ZnScMo3O8 in Cc, at 300 K / r²SCAN+U / isochoric heat capacity 2.61 MJ/(m³ K)